First-principles data

Ba3Ca2N6Si2 in C2/c by r2SCAN -> bulk elastic modulus 83 GPa
Ge3La2Pt in P-3m1 by r2SCAN -> bulk elastic modulus 90 GPa
GeSi7Ti8 in P-1 by r2SCAN -> bulk elastic modulus 152 GPa
Cu5O2(AsO4)2 in P-1 by r2SCAN+U -> bulk elastic modulus 92 GPa
SbTaZr in I4/mmm by r2SCAN -> bulk elastic modulus 141 GPa
Ba10Cu15Gd4O35Y in Pmmm by r2SCAN -> bulk elastic modulus 127 GPa
NaGa(SO4)2 in C2/m by r2SCAN+rVV10 -> bulk elastic modulus 56 GPa
Cu2MgSiTeSe3 in Cm by r2SCAN -> bulk elastic modulus 62 GPa
Sr2CdAs2 in Cmc21 by PBEsol -> bulk elastic modulus 43 GPa
Sb8Te3 in R-3m by r2SCAN+D4 -> bulk elastic modulus 33 GPa
AsBa4Br5 in Immm by r2SCAN+rVV10 -> bulk elastic modulus 25 GPa
EuSiZn in P63/mmc by r2SCAN -> bulk elastic modulus 60 GPa
Tb3Cu4Sn4 in Immm by r2SCAN+rVV10 -> bulk elastic modulus 94 GPa
K6MgTe4 in P63mc by r2SCAN+rVV10 -> bulk elastic modulus 17 GPa
HfSi in Cmcm, ISPIN = 1 by r2SCAN -> bulk elastic modulus 161 GPa
GaNaSe4Zn2 in I-4 by r2SCAN+rVV10 -> bulk elastic modulus 54 GPa
CdF6K2Zn in P4/mmm by r2SCAN -> bulk elastic modulus 74 GPa
LaPt2Si in Cmcm by r2SCAN -> bulk elastic modulus 134 GPa
zinc-blende CdS in F-43m by r2SCAN+rVV10 -> bulk elastic modulus 63 GPa; vs expt.: CdS (hexagonal, P63mc): bulk modulus 59 GPa (polycrystal, 293 K)
CoEu2Ge4Ru3 in P-4m2 by r2SCAN -> bulk elastic modulus 104 GPa
AsSe2 in C2 by r2SCAN -> bulk elastic modulus 13 GPa
Mg2O(SO4) in C2/m by r2SCAN -> bulk elastic modulus 65 GPa
F7LiO3V3 in P1 by r2SCAN+U -> bulk elastic modulus 44 GPa
Ba2MgC6O6N6 in R-3 by r2SCAN -> bulk elastic modulus 72 GPa